CCSD(T)-corrected RPA+rSE//r²SCAN+rVV10 predicts that acetic acid adsorbed on amorphous SiO2 with 4.1 Si-CH3 per nm² (coverage 0.69 per nm², intact) (remark: not checked against measurements; one small patch, and a learned potential made the glass; at best metastable, as a reacted form is lower in r2SCAN+rVV10) has an adsorption energy (negative if bound) of -0.53 eV.
r2SCAN predicts that an O atom (bonded to 1 In and 2 Ga at 1.83 to 2.10 Å) (the lower in coupling of 2 such) in reduced-density amorphous InGaZnO4 (ρ = 4.75 g cm⁻³) (defect-free, melt-quenched sample 6) (remark: such values missed their lab check; a learned potential made the glass) has a quadrupole coupling C_Q of ¹⁷O of 4.65 MHz and a field-gradient asymmetry η of 0.64.
HSE06 on r²SCAN+rVV10 geometries predicts that a free-standing (111) film of 2 cation layers cut from polar orthorhombic (Pca21) HfO2 (polar axis c, bare) (remark: not checked against measurements) has an energy of the crystal that it was cut from relative to the bulk monoclinic (P21/c) phase of 72.4 meV per cation and a vacuum level at the polarization's positive face minus that at its negative face of -0.88 eV.
r²SCAN+rVV10 predicts that a gain peak (mostly the rock of CH3 bonded to N; the lower in wavenumber of 2 such) in the infrared difference spectrum (after less before, reacting groups only, field normal to the surface, 20 cm-1 line width) of the step Hf(NMe2)4 → Hf(NMe2)3* + NMe2* on Ru(0001) (clean) (lateral cell size 1.0 nm²) (remark: such values missed their lab check in r2SCAN+rVV10; the product may have lower forms) has a harmonic wavenumber of 1076 cm-1.